MnFe$_8$Rh$_3$ (space group Pmmm), (111) face by r²SCAN -> surface energy 2.40 J m⁻²
KSr3Ta4O12 (space group P4/mmm), (211) surface by r²SCAN -> surface energy 1.32 J m⁻²
Ge$_2$As$_2$S$_7$ (space group Fdd2), (011) face by r²SCAN -> surface energy 0.18 J m⁻²
Ta$_3$C$_2$ (space group P-3m1), (0001) face by r²SCAN -> surface energy 2.58 J m⁻²
Ga$_2$Al$_4$O$_9$ (space group P-3c1), (11-22) face by r²SCAN -> surface energy 1.89 J m⁻²
Ti$_6$PbTe (space group Pm-3), (111) face by r2SCAN+rVV10 -> surface energy 1.63 J m⁻²
Si$_{12}$C$_{13}$P (space group I-4), (152) face by r²SCAN -> surface energy 2.90 J m⁻²
BeIn$_4$Se$_7$ (space group C2), (102) face by r²SCAN -> surface energy 0.43 J m⁻²
Sc$_6$Sn$_2$O (space group P-3m1), (10-11) face by r²SCAN -> surface energy 1.26 J m⁻²
α-tellurium(IV) oxide, (201) face by r²SCAN -> surface energy 0.47 J m⁻²
Ho$_4$SnTe$_3$ (space group I4/mmm), (001) face by r2SCAN+rVV10 -> surface energy 0.70 J m⁻²
Tc$_5$Si$_3$ (space group I4/mcm), (112) face by r²SCAN -> surface energy 2.32 J m⁻²